First-principles data

r2SCAN meta-GGA run on PdPt2P (Cmcm) finished: spectral reflectance R(λ) at 450 nm = 47 %, spectral reflectance R(λ) at 550 nm = 54 %, spectral reflectance R(λ) at 633 nm = 57 %, spectral reflectance R(λ) at 650 nm = 57 %
r²SCAN+rVV10 run on CsLiPuTe3 (Cmcm) finished: principal EFG component Vzz at the Cs site = 3.62 ×10²¹ V/m², ηQ(Cs) = 0.04, magnitude of e²qQ/h at the Cs site = 0.300 MHz, highest pure quadrupole resonance frequency of cesium = 0.064 MHz, principal EFG component Vzz at the Li site = -0.045 ×10²¹ V/m², ηQ(Li) = 0.79
r²SCAN+rVV10 run on SrAt3 (P21/m) finished: density of states at the Fermi level with spin-orbit coupling = 0.13 per eV per atom
r²SCAN+U run on Ca2Mo3O8 (P-1) finished: V/N = 13.4 Å³/atom
r2SCAN meta-GGA run on GaHf (I41/amd) finished: D(EF) = 0.39 per eV per atom
r2SCAN meta-GGA run on Ga5Ru6Zr (Cmmm) finished: average Bader volume per Zr atom = 11.6 Å³, average Bader volume per Ru atom = 16.7 Å³, average Bader volume per Ga atom = 11.4 Å³
r²SCAN+rVV10 run on KLaP2Se6 (P21/c) finished: formation enthalpy = -1.02 eV/atom
r2SCAN meta-GGA run on Co5RuSc6 (Immm) finished: average net Bader charge per Sc atom = 1.43 e, average net Bader charge per Co atom = -1.34 e, average net Bader charge per Ru atom = -1.87 e
r²SCAN+rVV10 run on Ac2K2NpS6 (C2/m), Mössbauer signal from 237Np nuclei finished: Np isomer shift relative to NpAl2 = -3 mm/s
r2SCAN meta-GGA run on H6Mg2Sr (P4/mmm) finished: Mg–H nearest-neighbor distance = 1.80 angstrom, Sr–H nearest-neighbor distance = 2.55 angstrom
r2SCAN meta-GGA run on Ba2AgZnSn2 (P-6m2) finished: formation enthalpy = -0.58 eV/atom
r²SCAN+rVV10 run on Cs2GeSe3 (C2/m) finished: occupation n_5p per Cs atom = 6.0, centroid of the occupied Cs 5p PDOS (E_VBM = 0) = -7.74 eV, occupation n_4s per Ge atom = 1.3, centroid of the occupied Ge 4s PDOS (E_VBM = 0) = -9.09 eV, occupation n_4p per Ge atom = 2.3, occupation n_4p per Se atom = 4.8
r²SCAN+rVV10 run on CaCl6KPr (P-31c) finished: conduction-band density-of-states effective mass = 8.3 m₀, effective DOS Nc (T = 300 K) = 6e+20 cm^-3, energy difference between the first and second conduction bands = 0.00 eV, valence-band hole effective mass = 4.0 m₀, hole density-of-states effective mass = 7.2 m₀, NV (300 K) = 4.9e+20 cm^-3
r2SCAN meta-GGA run on Ca2Co12Si7 (P-6) finished: D(EF) = 0.39 per eV per atom
r2SCAN meta-GGA run on K3NaO9Os2 (P63/mmc) finished: principal EFG component Vzz at the Na site = -0.08 ×10²¹ V/m², ηQ(Na) = 0.86, magnitude of e²qQ/h at the Na site = 0.199 MHz, highest pure quadrupole resonance frequency of sodium = 0.111 MHz
r2SCAN meta-GGA run on GaMg2RuSr (P4/mmm) finished: Ru–Ga nearest-neighbor distance = 2.42 angstrom, Mg–Ru nearest-neighbor distance = 2.50 angstrom, Sr–Mg nearest-neighbor distance = 3.48 angstrom
r2SCAN meta-GGA run on CsCl-type AuCs finished: energy separation ΔE to the next valence band = 1.85 eV
HSE06 hybrid DFT run on Ce2N2PuSe2 (C2/m) finished: theoretical band gap = 1.49 eV
r2SCAN meta-GGA run on Pd6ScO8 (Fm-3m) finished: absorptive part of the interband relative permittivity at 0.5 eV = 1.2, absorptive part of the interband relative permittivity at 0.75 eV = 0.73, absorptive part of the interband relative permittivity at 1 eV = 1.3, absorptive part of the interband relative permittivity at 1.25 eV = 1.1, absorptive part of the interband relative permittivity at 1.5 eV = 0.28, absorptive part of the interband relative permittivity at 2 eV = 5.0
r2SCAN meta-GGA run on Sc5Ni4In (P4/mmm) finished: real permittivity ε′ at 633 nm = 1.3, imaginary permittivity ε″ at 633 nm = 8.4
r²SCAN+rVV10 run on C7H14ClN10O6Sm (P-1) finished: 45 component of the elastic stiffness tensor in Voigt notation = -4.4 GPa, 46 component of the elastic stiffness tensor in Voigt notation = -4.9 GPa, 56 component of the elastic stiffness tensor in Voigt notation = -1.9 GPa
r²SCAN+U run on CaF6Fe (P-1) finished: Fe–F nearest-neighbor distance = 1.77 angstrom, Ca–F nearest-neighbor distance = 2.23 angstrom
r2SCAN meta-GGA run on Y2Sc3Se6 (C2/m) finished: occupation n_4d per Y atom = 2.1, occupation n_3d per Sc atom = 1.8, mean energy of the filled scandium 3d states measured from the Fermi level = -3.42 eV, occupation n_4p per Se atom = 4.7, mean energy of the filled selenium 4p states measured from the Fermi level = -4.57 eV
r2SCAN meta-GGA run on CaCuLaSi3 (Fmmm) finished: CIELAB lightness = 72, a* value = -3, b* (CIELAB color) = -1, C*ab = 3
r²SCAN+rVV10 run on C18H16CdN14O2 (P-1) finished: occupation n_2p per N atom = 3.4, centroid of the occupied N 2p PDOS (E_VBM = 0) = -4.22 eV, occupation n_1s per H atom = 0.6, centroid of the occupied H 1s PDOS (E_VBM = 0) = -6.36 eV
r2SCAN meta-GGA run on Ba3Pt8Zn (R3m) finished: maximum ρλ over the transport axes = 23.0 ×10⁻¹⁶ Ω m²
r2SCAN meta-GGA run on ErK3O7Si2 (P63/mcm) finished: formation enthalpy = -2.96 eV/atom
r²SCAN+rVV10 run on Br7Cs2KSn2 (I4/mmm) finished: conduction-band density-of-states effective mass = 0.81 m₀, effective DOS Nc (T = 300 K) = 1.8e+19 cm^-3, energy difference between the first and second conduction bands = 0.00 eV, valence-band hole effective mass = 0.17 m₀, hole density-of-states effective mass = 0.45 m₀, NV (300 K) = 7.7e+18 cm^-3
r2SCAN meta-GGA run on Cu6As (R-3m) finished: volume-normalised absorption cross-section of a small spherical particle in water over 400–700 nm = 17 μm²/μm³, volume-normalised absorption cross-section of a small spherical particle in water over 700–1350 nm = 5.5 μm²/μm³
r2SCAN meta-GGA run on Au2Fe2Pd5 (C2/m) finished: average net Bader charge per Fe atom = 0.86 e, average net Bader charge per Pd atom = -0.18 e, average net Bader charge per Au atom = -0.42 e
r2SCAN meta-GGA run on Y8IrZn2 (C2/m) finished: 11 component of the elastic stiffness tensor in Voigt notation = 91.4 GPa, 12 component of the elastic stiffness tensor in Voigt notation = 36.1 GPa, 13 component of the elastic stiffness tensor in Voigt notation = 42.9 GPa, 22 component of the elastic stiffness tensor in Voigt notation = 85.9 GPa, 23 component of the elastic stiffness tensor in Voigt notation = 37.0 GPa, 33 component of the elastic stiffness tensor in Voigt notation = 92.0 GPa
r2SCAN meta-GGA run on Sc6AlTe2 (P-62m) finished: G = 41.6 GPa, E = 105 GPa, Poisson's ratio σ = 0.26, calculated density = 4.45 g/cm^3, K = 70.6 GPa, universal elastic anisotropy (AU) = 0.27